Crystal, Symmetry, Method, Remark, Mixing energy relative to TaC and HfC in the Fm-3m structure [meV per atom]
HfTa3C4, Pm-3m, PBE, doubtful, -17.90